Calculated properties

The recoil ejection of H from the surface of H/Si(100)-(2×1) (two H per dimer, one on each atom) (kick 25° from the outward normal at a random open azimuth to the H atom, which has 1 H-Si bond to the surface and is outermost, 1.18 nm² cell at 0 K) was studied in r2SCAN (remark: this method missed its lab check on differences between elements' cohesive energies), where its vertical dissociation energy for removing a neutral hydrogen atom at fixed geometry equals 3.51 eV.